Computed values

## FrK2As (Fm-3m), (100) surface
DFT (PBEsol) results
surface formation energy: 0.15 J m-2

## gamma-Ge3N4 (Fd-3m), (310) surface
DFT (r2SCAN) results
surface formation energy: 2.00 J m-2

## Ir2WO6 (P42/mnm), (211) surface
DFT (r2SCAN) results
electron work function: 5.82 eV

## V2Mn3 (C2/m, no. 12)
DFT (r2SCAN) results
V/N: 13.7 Å³ per atom

## Ba2SnMo2N4 (P1, no. 1)
DFT (r2SCAN) results
enthalpy of formation: -0.71 eV atom⁻¹

## HgCo4Te4 (I4/mmm, no. 139)
r2SCAN+rVV10 results
V/N: 22.7 Å³ per atom

## Ge3WN6 (R-3m, no. 166)
DFT (r2SCAN) results
V/N: 11.8 Å³ per atom

## Ni2PdSnO5 (C2/c)
r2SCAN+U+rVV10 results
enthalpy of formation: -1.25 eV atom⁻¹

## NaLiLu2(NO3)8 (P1, no. 1)
G0W0 from r2SCAN results
G0W0-corrected r2SCAN minimum direct band gap: 7.98 eV
smallest vertical gap minus band gap by single-shot GW on r2SCAN orbitals: 0.00 eV

## HfFe4As4 (P-3m1, no. 164)
r2SCAN+rVV10 results
V/N: 16.3 Å³ per atom

## Ti3NbMn6Al2 (P3m1, no. 156), double counting: fixed, bands: pbesol, kelvin: 600
PBEsol+DMFT at 600 K with a fixed double counting, paramagnetic results
paramagnetic DMFT band gap: 0.0 eV
DMFT mass renormalization: 2.04
electronic specific heat coefficient γ per formula unit from dynamical mean-field theory: 60.9 mJ/(mol K²)
largest long-lived local moment of the paramagnet along a single axis from dynamical mean-field theory: 1.04 Bohr magnetons
largest equal-time local moment ⟨m_z²⟩^(1/2) from dynamical mean-field theory (DMFT): 2.33 Bohr magnetons

## Mo2NiB2 (P4/mbm), (201) surface, no spin
DFT (r2SCAN) results
electron work function: 4.85 eV